Formula  Space group  Case  Theory  Result  experiment
chalcopyrite ZnSiP2  I-42d  Mg substituting for Si, 1 in 10  hybrid DFT (HSE06)  computed widest gap near the Fermi level 1.977 eV; computed gap between filled and empty levels 0.000 eV  undoped ZnSiP2 (chalcopyrite, I-42d): band gap 2.07 eV
YScSi  I4/mmm  (100) surface, 6.3 Å film  DFT-PBEsol  surface energy 1.47 J/m²  -